## monoclinic MoReS4 (space group Pm)
r2SCAN+D3(BJ) results
E_form: -0.73 eV/atom

## monoclinic W3MoSTe7 (space group Pm), two-dimensional structure, 1 layer
PBEsol results
remark: doubtful: it includes the strain energy of another functional's geometry
E_form: -0.18 eV/atom

## orthorhombic BaAg2SnSe4 (space group I222)
PBE results
E_form: -0.74 eV/atom

## tetragonal In4AsP2Sb (space group I-42m)
r2SCAN results
remark: doubtful: it includes the strain energy of another functional's geometry
E_form: -0.32 eV/atom

## monoclinic Ir2MoWO10 (space group Cm)
PBEsol results
E_form: -1.41 eV/atom

## CuSe (space group P4/nmm)
LDA results
remark: doubtful: it includes the strain energy of another functional's geometry
E_form: -0.07 eV/atom
lab value: CuSe (P63/mmc): formation enthalpy -39.5 kJ/mol (298 K)

## 3R-GaSe, two-dimensional structure, 1 layer
PBE+D3(BJ) results
E_form: -0.50 eV/atom

## MgZnO2 (space group P3m1)
WC results
remark: doubtful: it includes the strain energy of another functional's geometry
E_form: -2.07 eV/atom

## monoclinic In4Ga2TeSe5 (space group Cm), two-dimensional structure, 1 layer
r2SCAN+D3(BJ) results
E_form: -0.54 eV/atom

## monoclinic PbZnS2 (space group Cm)
r2SCAN results
remark: doubtful: it includes the strain energy of another functional's geometry
E_form: -0.62 eV/atom

## monoclinic TaNb3O10 (space group Pm)
LDA results
E_form: -2.89 eV/atom

## trigonal Cs2ZrF6 (space group P-3m1)
SevenNet-0+D3(BJ) (machine-learned potential) results
E_form: -3.41 eV/atom

## CdI2-type PtSe2
SevenNet-0 (machine-learned potential) results
remark: doubtful: it includes the strain energy of another functional's geometry
E_form: -0.36 eV/atom

## tetragonal ThOSe (space group P4/nmm)
r2SCAN results
E_form: -3.23 eV/atom

## rhombohedral GaAlO3 (space group R32)
LAK results
remark: doubtful: it includes the strain energy of another functional's geometry
E_form: -2.74 eV/atom

## monoclinic Bi4Sb2STe8 (space group C2/m), two-dimensional structure, 1 layer
r2SCAN results
remark: doubtful: it includes the strain energy of another functional's geometry
E_form: -0.22 eV/atom

## rhombohedral MgInAlO4 (space group R3m)
MACE-MPA-0+D3(BJ) (machine-learned potential) results
E_form: -2.63 eV/atom

## rhombohedral ScInO3 (space group R3c)
PBEsol results
E_form: -2.62 eV/atom

## monoclinic Ca10ZnCdO12 (space group C2/m)
PBE results
E_form: -2.65 eV/atom

## orthorhombic Te6O11Br2 (space group Cmcm)
r2SCAN+D3(BJ) results
E_form: -1.05 eV/atom

## monoclinic Ni2CuAu5 (space group P2/m)
LDA results
E_form: 0.09 eV/atom

## orthorhombic Al2BN3 (space group Cmc21)
LDA results
remark: doubtful: it includes the strain energy of another functional's geometry
E_form: -1.74 eV/atom

## Si4GeC3 (space group P3m1)
AM05 results
remark: doubtful: it includes the strain energy of another functional's geometry
E_form: 0.05 eV/atom

## triclinic Mg2Cd2HgTe2Se3 (space group P1)
PET-OMat-S+D3(BJ) (machine-learned potential) results
E_form: -0.61 eV/atom

## tetragonal Cs2RbTaO8 (space group I-42m)
MACE-MPA-0 (machine-learned potential) results
E_form: -1.61 eV/atom

## Zr2TiC3 (space group Immm)
PET-OMat-S (machine-learned potential) results
E_form: -0.84 eV/atom

## triclinic H5AsP2O10 (space group P-1)
r2SCAN results
remark: doubtful: it includes the strain energy of another functional's geometry
E_form: -1.62 eV/atom

## monoclinic GeHf5N8 (space group Pm)
PET-OMat-S+D3(BJ) (machine-learned potential) results
E_form: -1.38 eV/atom

## monoclinic VPd3Ni2Si2Ge (space group Pm)
PBE results
remark: doubtful: it includes the strain energy of another functional's geometry
E_form: -0.41 eV/atom

## rhombohedral Bi3Se4 (space group R-3m), two-dimensional structure, 1 layer
PET-OMat-S (machine-learned potential) results
remark: doubtful: it includes the strain energy of another functional's geometry
E_form: -0.30 eV/atom

## rhombohedral BiSbSe2Te (space group R3m)
PBE+D3(BJ) results
E_form: -0.25 eV/atom

## rhombohedral SnGe4STe4 (space group R3m)
WC results
E_form: -0.19 eV/atom